Simulation summary

orthorhombic HRhS₂ in Pmn2₁, #31; MACE-MPA-0+D3(BJ) (machine-learned potential); softest optical mode frequency at q = 0 (negative if unstable) 80.82 cm^-1
Mg4Pt2Ga3 in C2/m; PBEsol; softest optical mode frequency at q = 0 (negative if unstable) 66.48 cm^-1
V8Pt in I4/mmm; PBEsol; softest optical mode frequency at q = 0 (negative if unstable) 129.7 cm^-1
tetragonal GaGe₂Sb in I-42d, #122; PBEsol; softest optical mode frequency at q = 0 (negative if unstable) 55.26 cm^-1
tetragonal Na₂TlNbO₄ in I-42m, #121; MACE-MPA-0 (machine-learned potential) (remark: doubtful: it relaxed to a cell whose proportions differ from the given one's by over 8%); softest optical mode frequency at q = 0 (negative if unstable) 49.76 cm^-1
orthorhombic HgZnS₂ in Pna2₁, #33; Stillinger-Weber (force field); softest optical mode frequency at q = 0 (negative if unstable) 56.85 cm^-1
orthorhombic BaCo₂Ga₅ in Immm, #71; PBEsol; softest optical mode frequency at q = 0 (negative if unstable) 43.65 cm^-1
ZrPt7Ge2 in I4/mmm; PBEsol; softest optical mode frequency at q = 0 (negative if unstable) 61.61 cm^-1
orthorhombic Zn₅STe₄ in Imm2, #44; Stillinger-Weber (force field); softest optical mode frequency at q = 0 (negative if unstable) 53.19 cm^-1
Y5PtZn4 in P4/mmm; PBEsol; softest optical mode frequency at q = 0 (negative if unstable) 47.78 cm^-1
cubic HfCrFeAl in F-43m, #216; MACE-MPA-0 (machine-learned potential); softest optical mode frequency at q = 0 (negative if unstable) 175.0 cm^-1
hexagonal Au₂Bi₃ in P6₃/mmc, #194; MACE-MPA-0 (machine-learned potential); softest optical mode frequency at q = 0 (negative if unstable) 20.99 cm^-1
orthorhombic TaV₂Si₆ in C222, #21; PET-OMAD-S (machine-learned potential); softest optical mode frequency at q = 0 (negative if unstable) 143.0 cm^-1
RaSr2F6 in I4/mmm; PET-MAD-S 1.6+D3(BJ) (machine-learned potential); softest optical mode frequency at q = 0 (negative if unstable) 73.55 cm^-1
tetragonal LaYBi in P4/nmm, #129; PBEsol; softest optical mode frequency at q = 0 (negative if unstable) 51.29 cm^-1
tetragonal Na₂HgSnSe₄ in I-4, #82; PET-OMAD-S (machine-learned potential); softest optical mode frequency at q = 0 (negative if unstable) 28.42 cm^-1
tetragonal Ti₅ZnGa₂ in I4/mmm, #139; PBEsol; softest optical mode frequency at q = 0 (negative if unstable) 133.8 cm^-1
monoclinic WMoS₂Te₂ in P2/m, #10; PET-OMAD-S+D3(BJ) (machine-learned potential); softest optical mode frequency at q = 0 (negative if unstable) 32.92 cm^-1
trigonal ZrTiAs₂ in P-3m1, #164; SevenNet-l3i5 (machine-learned potential); softest optical mode frequency at q = 0 (negative if unstable) 83.35 cm^-1
Ru3Pt2Ag in Cm; PET-OMat-S (machine-learned potential); softest optical mode frequency at q = 0 (negative if unstable) 64.95 cm^-1
hexagonal Hf₂V₃Fe in P6₃/mmc, #194; PET-OMat-S (machine-learned potential); softest optical mode frequency at q = 0 (negative if unstable) 73.88 cm^-1
Ti5RuFe4 in P4/mmm; r2SCAN; softest optical mode frequency at q = 0 (negative if unstable) 76.82 cm^-1
SrAl2As2 in P63/mmc; MACE-MPA-0 (machine-learned potential); softest optical mode frequency at q = 0 (negative if unstable) 55.73 cm^-1
tetragonal V₃Mo₂Ru in P4/mmm, #123; MACE-MPA-0 (machine-learned potential); softest optical mode frequency at q = 0 (negative if unstable) 103.8 cm^-1
tetragonal CoAg₃Zn₄ in P4/mmm, #123; MACE-MPA-0 (machine-learned potential); softest optical mode frequency at q = 0 (negative if unstable) 50.47 cm^-1
NiAg2Al4 in I4mm; PET-OMat-S (machine-learned potential); softest optical mode frequency at q = 0 (negative if unstable) 10.44 cm^-1
orthorhombic NiPS in Pca2₁, #29; PBEsol; softest optical mode frequency at q = 0 (negative if unstable) 145.4 cm^-1
Mg5Pd in P4/mmm; PBEsol; softest optical mode frequency at q = 0 (negative if unstable) 81.16 cm^-1
monoclinic Au₆Cu₅In in P2/m, #10; PBEsol; softest optical mode frequency at q = 0 (negative if unstable) 34.93 cm^-1
tetragonal SrIn₈ in I4/mmm, #139; PBEsol; softest optical mode frequency at q = 0 (negative if unstable) 21.16 cm^-1
tetragonal MgLaZn₂In in I-4m2, #119; PET-MAD-S 1.6 (machine-learned potential); softest optical mode frequency at q = 0 (negative if unstable) 78.18 cm^-1
rhombohedral Sc₄HfN₄ in R-3m, #166; MACE-MPA-0 (machine-learned potential); softest optical mode frequency at q = 0 (negative if unstable) 100.8 cm^-1